compound	symmetry	case	method	remark	result
cristobalite-type BAsO4	I-4	interstitial B, in the growth that favours it most	r²SCAN with HSE06 band edges	further charges may be stable	formation energy E_f of the defect with charge +3 for a Fermi level at the top of the valence band -4.03 eV; formation energy E_f of the defect with charge +1 for a Fermi level at the top of the valence band -0.36 eV; formation energy E_f of the defect with charge 0 for a Fermi level at the top of the valence band 4.23 eV; formation energy E_f of the defect with charge -1 for a Fermi level at the top of the valence band 9.24 eV
Cu2WO4	P-1	Ta on W's site, site 2i at 0.49 0.07 0.82, in the growth that favours it most	r²SCAN with HSE06 band edges	further charges may be stable	formation energy E_f of the defect with charge 0 for a Fermi level at the top of the valence band 0.69 eV; formation energy E_f of the defect with charge -1 for a Fermi level at the top of the valence band 1.22 eV
Ti3O3N2	Cmcm	S_N, in equilibrium with the competing phases the host would decompose into	r²SCAN with HSE06 band edges	further charges may be stable	formation energy E_f of the defect with charge +1 for a Fermi level at the top of the valence band -0.41 eV
Ba3Sb2O	Pbam	S_O, under the most favorable growth conditions for the defect	r²SCAN+rVV10 with HSE06 band edges	-	formation energy E_f of the defect with charge 0 for a Fermi level at the top of the valence band 0.30 eV
Bi6ZnO7(PO4)2	C2	O_i, under the most favorable growth conditions for the defect	r²SCAN with HSE06 band edges	-	formation energy E_f of the defect with charge +3 for a Fermi level at the top of the valence band -0.15 eV; formation energy E_f of the defect with charge +2 for a Fermi level at the top of the valence band 0.65 eV
BaWTeO5F2	P2_1/c	W_Te, under the most favorable growth conditions for the defect	r²SCAN with HSE06 band edges	-	formation energy E_f of the defect with charge +2 for a Fermi level at the top of the valence band -3.31 eV; formation energy E_f of the defect with charge +1 for a Fermi level at the top of the valence band -0.09 eV; formation energy E_f of the defect with charge 0 for a Fermi level at the top of the valence band 3.25 eV; formation energy E_f of the defect with charge -1 for a Fermi level at the top of the valence band 7.04 eV
Y4Hf3O12	P-1	O_i, under the most favorable growth conditions for the defect	r²SCAN with HSE06 band edges	-	formation energy E_f of the defect with charge +2 for a Fermi level at the top of the valence band 0.79 eV
BaSr2MgSi2O8	P-3m1	Co_Mg, under the most favorable growth conditions for the defect	r²SCAN with HSE06 band edges	further charges may be stable	formation energy E_f of the defect with charge 0 for a Fermi level at the top of the valence band 0.28 eV
CaC2-type BaO2	-	H_i, in equilibrium with the competing phases the host would decompose into	r²SCAN with HSE06 band edges	-	formation energy E_f of the defect with charge +1 for a Fermi level at the top of the valence band 0.66 eV
As2TeSe2	C2/m	Ge_As, Wyckoff position 4i (0.3, 0, 0.86), at the chemical potential limit that most favours the defect	r²SCAN+rVV10 with HSE06 band edges	-	formation energy E_f of the defect with charge +1 for a Fermi level at the top of the valence band 0.23 eV; formation energy E_f of the defect with charge 0 for a Fermi level at the top of the valence band 0.53 eV; formation energy E_f of the defect with charge -1 for a Fermi level at the top of the valence band 0.93 eV
YAG (Y3Al5O12)	Ia-3d	Ti_Al, 16a site, fractional coordinates 0, 0, 0, growth limit where the defect forms most readily	r²SCAN with HSE06 band edges	-	formation energy E_f of the defect with charge 0 for a Fermi level at the top of the valence band 0.33 eV
TlBiS2	R-3m	interstitial Bi, in the growth that favours it most	r²SCAN+rVV10 with HSE06 band edges	further charges may be stable	formation energy E_f of the defect with charge +3 for a Fermi level at the top of the valence band 0.85 eV
Ba5Re3O15Cl	P6_3cm	Cl_i, under the most favorable growth conditions for the defect	r²SCAN with HSE06 band edges	-	formation energy E_f of the defect with charge +1 for a Fermi level at the top of the valence band 0.99 eV
Ag6W3O8(TeO3)4	C2/c	W_i, in equilibrium with the competing phases the host would decompose into	r²SCAN with HSE06 band edges	-	formation energy E_f of the defect with charge +6 for a Fermi level at the top of the valence band -3.91 eV; formation energy E_f of the defect with charge +5 for a Fermi level at the top of the valence band -1.73 eV; formation energy E_f of the defect with charge +4 for a Fermi level at the top of the valence band 0.47 eV; formation energy E_f of the defect with charge +3 for a Fermi level at the top of the valence band 2.72 eV; formation energy E_f of the defect with charge +1 for a Fermi level at the top of the valence band 5.84 eV; formation energy E_f of the defect with charge 0 for a Fermi level at the top of the valence band 8.09 eV
t-ZrO2	-	Mn_Zr, under the most favorable growth conditions for the defect	r²SCAN with HSE06 band edges	-	formation energy E_f of the defect with charge +1 for a Fermi level at the top of the valence band 0.02 eV; formation energy E_f of the defect with charge 0 for a Fermi level at the top of the valence band 1.39 eV; formation energy E_f of the defect with charge -1 for a Fermi level at the top of the valence band 4.02 eV; formation energy E_f of the defect with charge -2 for a Fermi level at the top of the valence band 7.03 eV
antifluorite K2Te	-	Cu_i, under the most favorable growth conditions for the defect	r²SCAN+rVV10 with HSE06 band edges	-	formation energy E_f of the defect with charge +3 for a Fermi level at the top of the valence band 0.93 eV
ScVTe2O8	P21/c	Te on V's site, in the growth that favours it most	r²SCAN+rVV10 with HSE06 band edges	-	formation energy E_f of the defect with charge +1 for a Fermi level at the top of the valence band -0.62 eV; formation energy E_f of the defect with charge 0 for a Fermi level at the top of the valence band 1.70 eV; formation energy E_f of the defect with charge -1 for a Fermi level at the top of the valence band 3.56 eV; formation energy E_f of the defect with charge -2 for a Fermi level at the top of the valence band 6.47 eV
K2ZrGe2O7	C2/c	N on O's site, site 4e at 0 0.14 0.25, in the growth that favours it most	r²SCAN with HSE06 band edges	-	formation energy E_f of the defect with charge +2 for a Fermi level at the top of the valence band -0.16 eV
ordered GeTe0.875Se0.125	R3m	Te_Ge, 3a site, fractional coordinates 0, 0, 0.5, growth limit where the defect forms most readily	r²SCAN+rVV10 with HSE06 band edges	-	formation energy E_f of the defect with charge +1 for a Fermi level at the top of the valence band 1.00 eV; formation energy E_f of the defect with charge 0 for a Fermi level at the top of the valence band 1.38 eV; formation energy E_f of the defect with charge -2 for a Fermi level at the top of the valence band 1.96 eV
SrY2O4	Pnma	N_O, 4c site (0.29, 0.25, 0.82), most favorable growth conditions for this defect	r²SCAN with HSE06 band edges	further charges may be stable	formation energy E_f of the defect with charge +1 for a Fermi level at the top of the valence band 1.05 eV
tetragonal zircon BiVO4	I41/amd	Fe on V's site, in the growth that favours it most	r²SCAN with HSE06 band edges	further charges may be stable	formation energy E_f of the defect with charge +2 for a Fermi level at the top of the valence band -0.01 eV; formation energy E_f of the defect with charge +1 for a Fermi level at the top of the valence band 0.17 eV
wolframite-type GaTaO4	-	Ti_Ta, under the most favorable growth conditions for the defect	r²SCAN with HSE06 band edges	further charges may be stable	formation energy E_f of the defect with charge +3 for a Fermi level at the top of the valence band -0.60 eV; formation energy E_f of the defect with charge +2 for a Fermi level at the top of the valence band 0.22 eV
Sr7GeN6	Pbcn	N_i, in equilibrium with the competing phases the host would decompose into	r²SCAN with HSE06 band edges	further charges may be stable	formation energy E_f of the defect with charge +3 for a Fermi level at the top of the valence band -0.54 eV; formation energy E_f of the defect with charge +2 for a Fermi level at the top of the valence band -0.14 eV; formation energy E_f of the defect with charge +1 for a Fermi level at the top of the valence band -0.30 eV
Ba2ScSbO6	Fm-3m	Sb_Sc, under the most favorable growth conditions for the defect	r²SCAN with HSE06 band edges	further charges may be stable	formation energy E_f of the defect with charge 0 for a Fermi level at the top of the valence band 0.97 eV